formula, symmetry, case, method, remark, result
Ga2Se5, I4/m, -, "r²SCAN with independent particles and HSE06's gap, where absorption reaches 1 per μm", "by direct transitions alone, 0.12 eV above the indirect gap", optical absorption edge taken at α = 1 μm⁻¹ 2.40 eV
BaPd5Sb4, C2/m, (10-1) surface, r2SCAN meta-GGA, -, γ_surf 0.56 J/m2
WS₂, "P6₃/mmc, No. 194", -, DD-r²SCANH with spin-orbit coupling, -, minimum direct energy gap less the fundamental gap with the dielectric-dependent hybrid DD-r²SCANH 0.99 eV
Ti₃Cu, "Pm-3n, No. 223", (211) facet, DFT (PBEsol), -, E_vac − E_F 3.83 eV